## Mo₆Ti₃₀Rb₂N₃₉ [P3̄1m, #162]
r²SCAN results
density: 5.78 g/cm³
cohesive energy: 6.31 eV/atom
states at Fermi level: 0.36 per eV per atom